DFT results

HSE06 ΔSCF on r2SCAN+rVV10 geometries predicts that a surface Hf atom (bonded to 5 O, and to N of the adsorbate; 0.8 Å below the adsorbate-free surface's top heavy atom) beside intact adsorbed NH3 on bare m-HfO2(001) surface (adsorbed at an areal density of 0.95/nm²) (remark: its lab check passed, but had no case like this; the surface is metastable, as it has a lower form; less sure for a transition metal in a compound) has a core-level Hf 4f7/2 binding-energy shift (relative to the substrate's own line) of 0.02 eV.
B3LYP-D4/C-PCM predicts that the fourth transition state in the aqueous cleavage of the Si-N bond of Si(NH2)2(OH)-NHSiH3 (a cluster model of silicon nitride) by HF2⁻ (4 further explicit waters, etchant at 1 mol/L, associative path; at this point: Si-N breaks) has a Si-N distance (bond to the leaving group) of 2.474 Å and a magnitude of the imaginary frequency of 122 cm-1.
DD-PBE0 gives F_O in amorphous In-Ga-Zn-O (In:Ga:Zn = 1:1:4) (at the oxygen position bound to zinc at 1.87, 1.92 and 1.93 Å and to indium at 2.24 Å before defect formation) (remark: a learned potential made the glass; not checked against measurements; one site in one model) a Fermi level, counted upwards from the conduction band minimum, at which the ion takes two electrons and parts into a neutral O vacancy and a distant ion (charge +1) of -0.24 eV.
r2SCAN+rVV10//rev-vdW-DF2 predicts that the reaction Co(Me-amd)2* → Co(CH3NC(CH2)NCH3)(Me-amd)* + H* on Si-terminated CoSi2(111) precovered with 6.1 I per nm² (1.49 nm² cell, Me-amd: N,N'-dimethylacetamidinate) (remark: the same calculation in rev-vdW-DF2 missed its lab check on clean surfaces' barriers; an adsorbed state may be short-lived; the surface itself rearranges; the search may have missed a lower arrangement of the layer; may be bound too weakly, as this method favours another spin) has an activation barrier from the adsorbed reactant of 2.14 eV.